DFT results

Crystal; Space group; Method; Result
TlMnSbS3; P2_1/m, monoclinic; r2SCAN+rVV10; "shortest Mn–S distance 2.39 Å; shortest Sb–S distance 2.45 Å; shortest Tl–S distance 3.13 Å"
FrCl4F; C2/m, monoclinic; r2SCAN+rVV10; "Cl–Cl nearest-neighbor distance 2.07 Å; shortest Cl–F distance 2.21 Å; shortest Fr–F distance 2.97 Å"
Ca3Ge5; Cmcm, orthorhombic; r2SCAN; "Ge–Ge nearest-neighbor distance 2.60 Å; shortest Ca–Ge distance 2.98 Å"
FePS; Pmn21; r2SCAN; "shortest P–S distance 2.19 Å; shortest Fe–P distance 2.22 Å"
CsTlUCl6; P-31c, trigonal; r2SCAN+U; "shortest U–Cl distance 2.64 Å; shortest Tl–Cl distance 3.26 Å; shortest Cs–Cl distance 3.52 Å"
ZnCm6Si2S14; P3, trigonal; r2SCAN; "shortest Si–S distance 2.09 Å; shortest Zn–S distance 2.52 Å; Cm–S nearest-neighbor distance 2.78 Å"
VPd6Sn; P4/mmm, tetragonal; r2SCAN; "Pd–Pd nearest-neighbor distance 2.73 Å; shortest V–Pd distance 2.73 Å; shortest Pd–Sn distance 2.79 Å"
La2Rh3IrSi4; P-4m2, tetragonal; r2SCAN; "shortest Rh–Si distance 2.40 Å; shortest Ir–Si distance 2.41 Å; shortest La–Si distance 3.21 Å"
CuAuS4; P2_1/m, monoclinic; r2SCAN; "S–S nearest-neighbor distance 2.09 Å; shortest Cu–S distance 2.30 Å; shortest Au–S distance 2.37 Å"
Rb2CdSnTe4; I-42m, tetragonal; r2SCAN+rVV10; "shortest Sn–Te distance 2.78 Å; shortest Cd–Te distance 2.88 Å; Rb–Rb nearest-neighbor distance 3.70 Å"
C21H16FN; P-1, triclinic; r2SCAN+rVV10; "shortest C–H distance 1.08 Å; shortest C–F distance 1.36 Å; C–C nearest-neighbor distance 1.37 Å; shortest C–N distance 1.37 Å"
Eu3(BH4)3(BO3); Cmc2_1, orthorhombic; r2SCAN; "shortest H–B distance 1.22 Å; shortest B–O distance 1.38 Å; shortest Eu–O distance 2.43 Å"
Ag2NiO3; P-3m1, trigonal; r2SCAN+U; "shortest Ni–O distance 2.05 Å; shortest Ag–O distance 2.30 Å"
TmMoO4Cl; C2/m, monoclinic; r2SCAN; "shortest Mo–O distance 1.74 Å; shortest Tm–O distance 2.24 Å; shortest Tm–Cl distance 2.67 Å"
La2Rh4SnGe3; P-4m2, tetragonal; r2SCAN; "shortest Rh–Ge distance 2.46 Å; shortest Rh–Sn distance 2.61 Å; shortest La–Rh distance 3.26 Å"
Mg2Rh5InSi2; P4/mbm; r2SCAN; "shortest Rh–Si distance 2.32 Å; shortest Mg–Si distance 2.72 Å; shortest Rh–In distance 2.72 Å"
La3In2Ge; P-3m1, trigonal; r2SCAN; "shortest La–Ge distance 3.26 Å; shortest La–In distance 3.27 Å"
C8H8INO; P2_1/c, monoclinic; r2SCAN+rVV10; "shortest H–N distance 1.02 Å; shortest C–H distance 1.08 Å; shortest C–O distance 1.23 Å; C–C nearest-neighbor distance 1.39 Å; shortest C–I distance 2.10 Å"
YAlGe; I4/mmm; r2SCAN; "shortest Al–Ge distance 2.81 Å; shortest Y–Ge distance 2.94 Å"
KNa2MnCl6; P1, triclinic; r2SCAN+U+rVV10; "shortest Mn–Cl distance 2.32 Å; shortest Na–Cl distance 2.63 Å; shortest K–Cl distance 2.93 Å"
Ba2PdPt; P2_1/m, monoclinic; r2SCAN; "shortest Pd–Pt distance 2.86 Å; shortest Ba–Pd distance 3.26 Å"
Ca2RhGa7; P-4m2; r2SCAN; "Ga–Ga nearest-neighbor distance 2.49 Å; shortest Rh–Ga distance 2.53 Å; shortest Ca–Ga distance 3.18 Å"
NiPdCuSb; F-43m; r2SCAN; "shortest Ni–Cu distance 2.66 Å; shortest Ni–Sb distance 2.66 Å; shortest Pd–Cu distance 2.66 Å"
LiCaNpN3; P2_1/m, monoclinic; r2SCAN; "shortest Np–N distance 1.98 Å; shortest Li–N distance 2.00 Å; shortest Ca–N distance 2.36 Å"
C10H15NO3; P2_1, monoclinic; r2SCAN+rVV10; "shortest H–O distance 0.99 Å; shortest C–H distance 1.09 Å; shortest C–O distance 1.24 Å; shortest C–N distance 1.34 Å"
VRhGe; P4/nmm, tetragonal; r2SCAN; "shortest Rh–Ge distance 2.42 Å; V–V nearest-neighbor distance 2.53 Å"
Ag2Zn4Al3; C2/m, monoclinic; r2SCAN; "Zn–Zn nearest-neighbor distance 2.53 Å; shortest Zn–Al distance 2.61 Å; shortest Ag–Zn distance 2.75 Å"
CsTlZnI4; P2_1/m, monoclinic; r2SCAN+rVV10; "shortest Zn–I distance 2.59 Å; shortest Tl–I distance 3.45 Å; shortest Cs–I distance 3.75 Å"
copper dialuminide; I4_1/amd, tetragonal; r2SCAN; shortest Cu–Al distance 2.58 Å
Rb4PdAs2S8; P-1, triclinic; r2SCAN+rVV10; "shortest As–S distance 2.13 Å; shortest Pd–S distance 2.35 Å; shortest Rb–S distance 3.25 Å"
Ti3WMn2; P4/mmm; r2SCAN; "shortest Ti–Mn distance 2.67 Å; shortest Ti–W distance 2.72 Å"
manganese bismuth telluride; C2/m, monoclinic; r2SCAN+rVV10; "shortest Mn–Te distance 2.79 Å; shortest Bi–Te distance 2.95 Å"